{"compound": "La4RhAg2In", "space_group": "No. 166", "system": "+2% biaxial strain parallel to (0001)", "method": "r2SCAN", "D(E) averaged from about 0.2 eV below to about 0.2 eV above EF [states/eV per atom]": 0.725, "E(ε) − E(0) [meV atom⁻¹]": 6.022, "direction-averaged in-plane stress σip (positive for tension) [GPa]": 1.748}
{"compound": "TiCuAg3Al", "space_group": "No. 38", "method": "PBEsol", "D(E) averaged from about 0.2 eV below to about 0.2 eV above EF [states/eV per atom]": 0.362}